Simulation summary

When the band of the O-H stretch of weakly hydrogen-bonded OH bonded to Si (the lower in wavenumber of 2 such; 2 modes per cell) at the reacting site before the step O-H* + SiPh(OMe)3 → O-SiPh(OMe)2* + MeOH on low-cristobalite SiO2(101) (single-silanol coverage: 4.9 nm⁻²) (1.6 nm² cell) is calculated with r2SCAN+rVV10 (remark: not checked against measurements), the IR intensity per cell with the field normal to the surface is 37 km/mol.